Crystal, Case, Method, Mean density of states in a window of roughly ±0.2 eV centred on EF [states/eV per atom]
IrMo, "(110)-oriented film, approx. thickness: 10 Å, orientation: {100} (parent cubic basis), substitution: Rh for outermost Ir", HSEsol, 0.653